First-principles data

Ir2Pb3 [P-3m1] | DFT-PBEsol | elastic Debye temperature: 153.9 K
AlGaN2 [P3m1], (1+1) SL | DFT-PBEsol | elastic Debye temperature: 727.9 K